Computed values

| crystal | symmetry | theory | distance to the next conduction band of its spin [eV] | hole mass [m_e] | hole density of states mass [m_e] | effective density of valence states at 300 K [per cm³] | distance to the next valence band of its spin [eV] |
|---|---|---|---|---|---|---|---|
| Ba2CeTcO6 | Fm-3m | r2SCAN | 0.01 | 1.5 | 2.5 | 1e+20 | 0.40 |
| Gd4B4O11F2 | C2/c | r2SCAN | 0.00 | 5.4 | 8.2 | 5.9e+20 | 0.00 |